Calculated properties

Calculations on N at a vacancy of Pd near Pd on Al's site in Pd2Al3 (P-3m1) (replacing one 2d Al atom) with DFT (r2SCAN) (remark: not checked against measurements) yield a formation energy relative to that of interstitial N next to a vacancy of Al, vacancy on the 2d Al site, in a hole beside the vacant site of -0.69 eV.